Calculated properties

Q: What does r2SCAN give for a Ga atom (with a share of the trapped electrons; neighbours O at 1.84, 1.86 and 1.92 Å; nearest metal In at 2.63 Å; 1.71 Å from the defect) at an O vacancy holding one H (charge -1; as H on metal; the missing O was bonded to 2 In, 1 Ga and 1 Zn; nearest metals Zn at 1.7 Å, Ga at 1.7 Å, In at 2.0 Å, In at 2.3 Å and Zn at 3.2 Å) in amorphous InGaZnO<sub>4</sub> quenched at 3 K/ps (remark: not checked against measurements; a learned potential made the glass; it may ionize in a larger cell; metals trap two of the electrons, and in HSE06 such forms are almost never as stable as charge +1; without the cell's charged background, about 0.2 eV higher per unit of positive charge; with the core hole its sign may differ)?
A: The initial-state Ga 1s core-level binding energy shift relative to the Ga average in the defect-free film is 0.07 eV and the change in the atom's initial-state Ga 1s binding energy on introducing the defect is 0.27 eV.

Q: What does DD-PBE0 on HSE06 geometries give for O on N's site next to a vacancy of N in wurtzite AlN (P63mc) (charge -1, spin 1/2, about Cs symmetry, nucleus: Al with 3 N at 1.91 to 1.95 Å, 2.65 Å from the atom with the most spin, mean of 2 alike)?
A: The e²qQ/h of ²⁷Al is 5.66 MHz and the net spin within the atom's Voronoi cell is 0.196 electrons.

Task: estimate the r2SCAN + Boltzmann transport with a constant mean free path result for Ta<sub>3</sub>Bi<sub>2</sub>S<sub>6</sub> (#193) (DFT-r2SCAN optimised crystal structure) (remark: not checked against measurements).
Answer: transverse orbital magnetoresistance ratio averaged over three axes for field times mean free path of 100 T nm 1.4 %, transverse orbital magnetoresistance ratio averaged over three axes for field times mean free path of 1000 T nm 25 %, longitudinal orbital MR ratio [ρ(B) − ρ(0)]/ρ(0) at Bℓ = 100 T nm, three-axis mean 0.15 % and longitudinal orbital MR ratio [ρ(B) − ρ(0)]/ρ(0) at Bℓ = 1000 T nm, three-axis mean 2.5 %

Task: estimate the optB88-vdW//rev-vdW-DF2 result for cyclo[C(CHCH3)CHCHCHCHCH] adsorbed on Ru(10-11) (remark: the same calculation in rev-vdW-DF2 missed its lab check).
Answer: E<sub>f</sub> (vs. CH<sub>4</sub>(g), H<sub>2</sub>(g)) 4.84 eV

Q: What does r2SCAN on r2SCAN+rVV10 geometries give for one Ar atom in amorphous SiO2 of low density (at one cell's lowest site, centred 3.45 Å from the nearest atom of the undisturbed glass, closest contact Ar to O 3.46 Å) (remark: not checked against measurements; the glass is a bond-switching model)?
A: The solution energy (relative to the free gas, negative if bound) is -0.10 eV.

Q: What does transition-state theory on HSE06-D3(BJ)//r2SCAN+rVV10 with a ωB97M-V cluster correction give for the reaction SiH2Cl2(g) → SiH2Cl* + Cl* (dissociative adsorption) at the two atoms of one dimer (bare Si and bare Si) on otherwise Br-passivated Si(001)-2×1 surface (2.36 nm² supercell) (remark: r2SCAN+rVV10 missed its lab check on barriers)?
A: The log₁₀ of the rate of crossing the barrier from the gas, per free site, in s⁻¹, at p = 1 Torr and T = 600 °C is 3.9, the log₁₀ of the rate of crossing the barrier from the gas, per free site, in s⁻¹, at p = 1 Torr and T = 800 °C is 3.5, the log₁₀ of the rate of crossing the barrier from the gas, per free site, in s⁻¹, at p = 1 Torr and T = 1000 °C is 3.2, the log10 k<sub>ads</sub>→TS (k in s⁻¹) at 400 °C is 10.4, the log10 k<sub>ads</sub>→TS (k in s⁻¹) at 600 °C is 10.9 and the log10 k<sub>ads</sub>→TS (k in s⁻¹) at 800 °C is 11.2.

Task: estimate the rev-vdW-DF2 result for the reaction Co(cyclo[C(CHCH3)CHCHCHCH])(EtCp)* → Co(EtCp)* + cyclo[C(CHCH3)CHCHCHCH]* on Si-terminated CoSi2(111) (remark: this method missed its lab check; the saddle is mainly another motion than the bond's breaking).
Answer: reaction barrier measured from the adsorbed reactant 1.91 eV

Task: estimate the scalar-relativistic ωB97M-V result for a neutral Ga atom interacting with a neutral Tc atom in vacuum (lowest-energy electronic solution found, head-on encounter, energy as E<sub>CM</sub>) (remark: not checked against measurements).
Answer: r<sub>min</sub> at 1000 eV 0.614 Å and r<sub>min</sub> at 3000 eV 0.4402 Å

Q: What does r2SCAN+rVV10 give for an O atom (bonded to C; one of 4 alike) of intact adsorbed Cr(CO)6 on clean (110) surface of NiAl (coverage 1.08 × 10¹⁴ cm⁻²) (remark: at best metastable, as a reacted form is lower)?
A: The d_O-C is 1.14 Å and the vertical position with respect to the top non-H surface atom prior to adsorption is 4.7 Å.

Task: estimate the RPBE//rev-vdW-DF2 result for SiCl2 adsorbed on Mo(110) (remark: the same calculation in rev-vdW-DF2 missed its lab check on binding energies).
Answer: adsorption free energy in the harmonic approximation at 200 °C and 10 Pa -0.82 eV, adsorption free energy in the harmonic approximation at 300 °C and 10 Pa -0.57 eV and adsorption free energy in the harmonic approximation at 400 °C and 10 Pa -0.31 eV

Task: estimate the ωB97X-D3(BJ) result for gaseous ZrCl(OMe)2 (name: chlorodimethoxozirconium).
Answer: q<sub>Hirshfeld</sub>(Zr) 0.66 e, q<sub>Hirshfeld</sub>(Cl) -0.27 e, partial charge on each coordinated methoxy group in the Hirshfeld scheme -0.20 e, Hirshfeld spin population ρ<sub>spin</sub>(Zr) 0.95, Hirshfeld spin population ρ<sub>spin</sub>(Cl) 0.02 and Hirshfeld spin population per methoxide ligand 0.01

Task: estimate the PBEsol result for cleavage through a sheet of Mo on Co sites in the (0001) plane of Co (P63/mmc) (4.78 Mo per nm² or 1 per 4 primitive cells of the plane, neutral cell, cut between atomic planes 1.98 Å apart) (remark: not checked against measurements).
Answer: energy per unit cross-sectional area to cleave into two relaxed surfaces 5.18 J m-2

Task: estimate the ωB97X-D3(BJ) result for gaseous Ca(OH)⁺ (singlet, cation of: hydroxocalcium).
Answer: vibrational wavenumber in the harmonic approximation (mode 1 out of 4, lowest first) 478 cm⁻¹, vibrational wavenumber in the harmonic approximation (mode 2 out of 4, lowest first) 488 cm⁻¹, vibrational wavenumber in the harmonic approximation (mode 3 out of 4, lowest first) 742 cm⁻¹ and vibrational wavenumber in the harmonic approximation (mode 4 out of 4, lowest first) 3962 cm⁻¹

Task: estimate the a collision-limit estimate on r2SCAN-D4//PBE0-D3(BJ) result for the gas-phase reaction Co(SiH3)(CO)4 → Co(CO)4 + SiH3 (remark: not checked against measurements).
Answer: log10 of the upper limit to the high-pressure-limit rate constant (s⁻¹) at 200 °C -7.5, log10 of the upper limit to the high-pressure-limit rate constant (s⁻¹) at 300 °C -2.8 and log10 of the upper limit to the high-pressure-limit rate constant (s⁻¹) at 400 °C 0.4

Task: estimate the CCSD(T)//ωB97X-D3(BJ) result for gaseous PtI4 (name: platinum tetraiodide) (remark: not checked against measurements; includes a large, rough spin-orbit shift).
Answer: first vertical ionization energy 8.50 eV

Q: What does HSE06 on r2SCAN geometries give for an O atom (bonded to 2 Ga and 1 Zn; 3.67 Å from the defect) at an O vacancy holding two H (charge +2; as one H on metal and a hydroxyl; the missing O was bonded to 2 Ga and 2 Zn; nearest metals Ga at 1.8 Å, Zn at 2.6 Å, Zn at 2.9 Å, Ga at 3.0 Å and Zn at 3.1 Å) in amorphous Ga-Zn oxide (Ga:Zn = 1:1) (remark: such values missed their lab check; a learned potential made the glass)?
A: The ¹⁷O quadrupolar coupling constant C_Q is 5.57 MHz.

Task: estimate the ωB97M-V//ωB97X-D3(BJ) result for the gas-phase dissociation C3F6 → CF2CFCF2 + F (parent molecule: hexafluoropropene) (remark: not checked against measurements).
Answer: bond dissociation energy at 0 K 5.04 eV

Q: What does LAK with a full core hole on r2SCAN geometries give for an O atom (neighbours Zn at 2.08 Å (which has 4 O), In at 2.11 Å (5 O), In at 2.23 Å (6 O), In at 2.25 Å (5 O)) in a-InZnO (In:Zn = 1:1) (undefected host, quenched structure no. 2, broadening width 1 eV, energies corrected to reproduce the experimental peak in ZnO) (remark: not checked against measurements; a learned potential made the glass)?
A: The maximum cross-section σ<sub>max</sub> of the 1st of 4 O K-edge absorption peaks is 0.89 Mb, the maximum cross-section σ<sub>max</sub> of O K-edge absorption peak 2 of 4 is 0.87 Mb, the O K-edge XANES peak cross-section (peak 3 of 4) is 0.73 Mb and the O K-edge NEXAFS peak height (absolute cross section, 4th of 4 peaks) is 0.44 Mb.

Q: What does r2SCAN + one-dimensional multiphonon theory with HSE06 coupling give for Pt on Ga's site in wurtzite GaN (P63mc) (net spin 3 μB at charge 0 and 2 μB at charge -1) (remark: the carrier changes its orbital on the way; from an extrapolated curve; such values missed their lab check badly, and real capture can be far faster)?
A: The electron capture cross section by direct multiphonon emission at 300 K for the defect in charge state 0 is 2.5e-15 cm².

Task: estimate the scalar-relativistic r2SCAN result for a neutral F atom interacting with a neutral I atom in vacuum (lowest-energy state found, μ > 0 for I(δ+) polarity).
Answer: dipole moment with the atoms 1.1 Å apart -2.70 D, dipole moment with the atoms 1.2 Å apart -2.19 D, dipole moment with the atoms 1.3 Å apart -1.62 D, dipole moment with the atoms 1.4 Å apart -1.01 D, dipole moment with the atoms 1.5 Å apart -0.40 D and dipole moment with the atoms 1.6 Å apart 0.18 D

Q: What does PBE0-D3(BJ)/SMD//B3LYP-D4 give for the aqueous cleavage of the Si-Ge bond of Si(GeH3)2(OH)-GeH3 (a cluster model of SiGe) by water (3 further explicit waters, in pure water, associative path) (remark: this method missed its lab check; the change with temperature is unreliable; a lower path may exist; ωB97M-V's barriers for Ge and SiGe are far above those from measured etch rates)?
A: The log10(k<sub>Eyring</sub>/s⁻¹) per bond at 80 °C in pure water is -1.8 and the log10(k<sub>Eyring</sub>/s⁻¹) per bond at 160 °C in pure water is -0.7.

Task: estimate the r2SCAN-D4//ωB97X-D3(BJ) result for dissociative electron attachment to gas-phase AsH<sub>2</sub>(SiH<sub>3</sub>) yielding AsH(SiH<sub>3</sub>)⁻ + H (remark: not checked against measurements).
Answer: thermochemical threshold at 0 K 1.32 eV

Task: estimate the CCSD(T)//ωB97X-D3(BJ) result for the gas-phase dissociative electron attachment e⁻ + SnHEt2 → SnHEt + C2H5⁻ (remark: not checked against measurements).
Answer: thermochemical threshold at 0 K 1.78 eV

Q: What does r2SCAN+rVV10 give for a Pca2_1 HfO<sub>2</sub> (100) slab in vacuum (6 cation layers) (P ∥ c, 1 × (O → NH) per face, 25 Å² cell) (remark: not checked against measurements)?
A: The (d_1,2 − d<sub>bulk</sub>)/d<sub>bulk</sub> for cation planes numbered from the surface (mean over both sides of the slab) is 0.3 %, the (d_2,3 − d<sub>bulk</sub>)/d<sub>bulk</sub> for cation planes numbered from the surface (mean over both sides of the slab) is 0.7 % and the (d_3,4 − d<sub>bulk</sub>)/d<sub>bulk</sub> for cation planes numbered from the surface (mean over both sides of the slab) is 0.5 %.